Calculated properties

Task: estimate the HSE06 result for AgCuSe$_{2}$ in C2/m.
Answer: calculated band gap 0.0 eV

Q: What does r²SCAN give for a neutral N-site vacancy in Y$_{3}$Hf$_{4}$N$_{8}$ in C2/m (μ_N at the N-rich limit)?
A: The defect formation energy is 3.4 eV.

Task: estimate the HSE06 result for scheelite-type LuVO$_{4}$ in I4$_{1}$/a.
Answer: least vertical distance from the electrons' band to the next, near its edge, in HSE06, up to 5 eV 0.14 eV

Q: What does HSE06 give for CdIn$_{4}$As$_{4}$Se in R3m?
A: The calculated least direct gap is 0.44 eV.

Task: estimate the r²SCAN result for Ti$_{4}$ZnAl$_{11}$ in P4/mmm.
Answer: shear modulus 83 GPa and Young's modulus 201 GPa

Task: estimate the r²SCAN result for a neutral La-site vacancy in La$_{2}$InH$_{2}$ in I4/mmm.
Answer: change of the net moment by a vacancy 0.00 μB

Q: What does r2SCANh give for Ag$_{24}$SbP$_{7}$Se$_{32}$ in Cm?
A: The volume is 25 Å³/atom.

Q: What does HSE06 give for AgZnInTe$_{3}$ in C222$_{1}$?
A: The calculated band gap is 1.2 eV.

Task: estimate the r²SCAN result for Sr$_{4}$PI$_{5}$ in C2/m.
Answer: shear modulus 10 GPa and Young's modulus 26 GPa

Q: What does r²SCAN give for Zr$_{3}$CSb in Cmcm?
A: The volume is 19 Å³/atom.

Q: What does r2SCAN+rVV10 give for GdIrIn in P-62m?
A: The largest atomic moment is 7.08 μB, the magnetisation is 0.00 T, the size of the spin polarisation at Fermi level is 0.00 % and the lead of parallel spins over the best other order is -5 meV per magnetic atom.

Task: estimate the r2SCAN+U result for MnGa2F6 in Imma.
Answer: net moment 0.0 μB/atom